Computed values

r2SCAN run on Rh2Si (Pnma), Co2Si-type, b < a < c, uniaxial tension along [010], all other stress components relaxed finished: transverse strain (along [100], at 1% tensile strain) = -0.5 %, transverse strain (along [100], at 2.5% tensile strain) = -1.2 %, transverse strain (along [100], at 5% tensile strain) = -2.2 %, transverse strain (along [100], at 7.5% tensile strain) = -3.0 %, transverse strain (along [100], at 10% tensile strain) = -3.5 %
PBE0-D3(BJ)/SMD//B3LYP-D4 run on aqueous etching of the Si–O linkage of the cluster Si(OH)3-OB(OH)2, modelling borosilicate glass, by HF in combination with H3PO4, associative mechanism, not the lowest pathway located, 3 additional explicit waters, preformed etchant complex at 1 mol/L (remark: this method missed its lab check) finished: Gibbs energy barrier at 25 °C (largest rise from the reactants or any minimum reached first) = 62.4 kJ/mol
r²SCAN + transition-state theory run on hydrogen interstitial (H_i) in a-In-Ga-Zn-O with In:Ga:Zn = 4:1:1, 174-atom supercell, sample 4 (remark: a learned potential made the glass; not checked against measurements) finished: ratio of the proton's diffusivity to the deuteron's (at 100 °C) = 1.4, ratio of the proton's diffusivity to the deuteron's (at 200 °C) = 1.4
r2SCAN run on non-crystalline Ga-Zn oxide of metal composition Ga:Zn = 5:1, O atom (bonded to 2 Ga and 1 Zn; 2.87 Å from the defect) at interstitial H (charge -1; as a hydroxyl; nearest metals Zn at 2.5 Å, Ga at 2.5 Å, Zn at 2.6 Å, Ga at 2.8 Å and Ga at 3.0 Å) (remark: not checked against measurements; a learned potential made the glass; metals trap two of the electrons; without the cell's charged background, about 0.2 eV higher per unit of positive charge; with the core hole its sign may differ) finished: initial-state O 1s binding-energy shift (relative to its element's mean in the defect-free film) = -0.67 eV, initial-state O 1s binding-energy shift (relative to the same atom without the defect) = -0.20 eV
rev-vdW-DF2 run on carbon interstitial in the subsurface region of Ru(10-11), 1.5 × 10¹⁴ C atoms/cm², most stable position in the 2.15–4.3 Å depth range finished: height of C above the clean surface's top atoms = -3.12 Å, distance from C to the nearest Ru = 2.01 Å, Bader charge of C = -0.79 e
PBEsol run on equiatomic iron-cobalt (Pm-3m), shear plane (110), shear direction [1-11], remaining stresses zero finished: strain normal to the plane (at 17.5% shear strain) = 1.5 %, strain normal to the plane (at 19.2% shear strain) = 1.7 %, strain normal to the plane (at 21% shear strain) = 1.9 %
RPBE//r²SCAN+rVV10 run on β-ZrF4(100) with one added ZrF4 unit, ligand transfer F* + SiCl4 → Cl* + SiFCl3, which hands Cl to the added Zr atom (originally bonded to 6 F; already with 2 Cl in place of as many F), 1.54 nm² cell (remark: r2SCAN+rVV10 missed its lab check on barriers) finished: activation barrier (from the adsorbed state) = 1.15 eV, transition-state energy (relative to the separated reactants) = 1.92 eV, reverse barrier (from the adsorbed products) = 0.59 eV
r2SCAN run on wurtzite AlN with Hf on 6.25% of the cation sites and compensating vacancies on 2.08% of the cation sites, (0001) film at +1% biaxial strain, one quasi-random Al44Hf3N48 cell, uniform polarization reversal through the layered hexagonal structure (remark: not checked against measurements) finished: switching barrier = 292.8 meV per formula unit, energy of the reversed state relative to the start, with the dopants left in place = 2.1 meV per formula unit, spontaneous polarization (half the charge switched along c) = 123.4 μC/cm²
RPBE on r²SCAN+rVV10 geometries run on Cr single atom + 2 V_S2 (adjacent columns) in free-standing 1H-WS2 monolayer (remark: the same calculation in r2SCAN+rVV10 missed its lab check) finished: energy relative to the free atom (at the transition state for passing through) = -0.06 eV
LAK on r²SCAN geometries run on non-crystalline In-Ga oxide of metal composition In:Ga = 3:1, Ga atom (bonded to 5 O; to 4 O without the defect; 3.21 Å from the defect) at an O vacancy (charge +2; the missing O was bonded to 2 In and 1 Ga; nearest metals In at 2.3 Å, Ga at 2.3 Å, In at 2.4 Å, Ga at 3.2 Å and In at 3.4 Å) (remark: such values missed their lab check; a learned potential made the glass; includes a lasting rearrangement of the glass) finished: quadrupole coupling C_Q of ⁷¹Ga = -9.1 MHz
LAK on r²SCAN geometries run on non-crystalline In-Zn oxide of metal composition In:Zn = 2:1, O atom (bonded to 3 In and 1 Zn; 3.27 Å from the defect) at an O vacancy holding one H (charge -1; as H on metal; the missing O was bonded to 4 In; nearest metals In at 2.0 Å, In at 2.2 Å, In at 2.3 Å, In at 2.6 Å and Zn at 3.5 Å) (remark: such values missed their lab check; a learned potential made the glass; it may ionize in a larger cell; metals trap two of the electrons, and in HSE06 such forms are almost never as stable as charge +1; the sign means little, as η is near 1) finished: quadrupole coupling C_Q of ¹⁷O = 1.57 MHz
r²SCAN+rVV10 run on ZnF2(101), top Zn atom (originally bonded to 5 F) carrying 2 Cl (the surface has 2 F fewer), 1.32 nm² cell (remark: a state may be metastable) finished: Bader charge of the Zn atom = 1.38 e, total Bader charge of the ligands = -1.18 e, outward displacement of the Zn atom = 0.10 Å, length of the Zn atom's shortest bond to the surface = 2.00 Å, number of the Zn atom's remaining bonds to the surface = 3